Simulation summary

[r2SCAN meta-GGA] Fe-Ir-Al compound Fe4IrAl5 (P4/mmm, #123) (remark: doubtful: it relaxed to a cell whose proportions differ from the given one's by over 8%): theoretical VBM–CBM gap = 0.00 eV